{"compound": "Zn2ScO2N", "space_group": "#164", "method": "DD-RSH-CAM", "bandgap calculated with the DD-RSH-CAM functional [eV]": 2.56}
{"compound": "Na2PbHg3Cl12", "space_group": "C2/m", "method": "DD-RSH-CAM", "bandgap calculated with the DD-RSH-CAM functional [eV]": 4.33}